Simulation summary

## MoNi5 (Cmmm)
DFT (r2SCAN) results
lattice constant a: 3.567 Å
lattice constant b: 10.54 Å
lattice constant c: 3.576 Å